LaAgOTe [#156] by PBEsol → energy of formation -1.52 eV per atom
ScBP2 [#8] by MACE-MPA-0 (machine-learned potential) → energy of formation -0.55 eV per atom
ZrTa2MoSi8 [C222] by PBE → energy of formation -0.44 eV per atom
In3Au5O4 [#12] by LAK (remark: doubtful: it includes the strain energy of another functional's geometry) → energy of formation -0.42 eV per atom